Calculated properties

F on O's site next to Ta on Hf's site in HfZrO4 [Pc] (polar orthorhombic phase, Hf and Zr in alternate (001) planes, charge -2, on the O site with 2 Hf at 2.13 to 2.25 Å and 2 Zr at 2.13 to 2.26 Å) was studied in r²SCAN (remark: such values missed their lab check, which had only other elements; the frozen core may make Hf's shifts 10 to 20% too large), where its initial-state Hf 4f core-level binding energy shift relative to the pristine crystal for an atom 2.8 Å from the defect center equals -0.13 eV and its initial-state Hf 4f core-level binding energy shift relative to the pristine crystal for an atom 3.6 Å from the defect center equals -0.55 eV.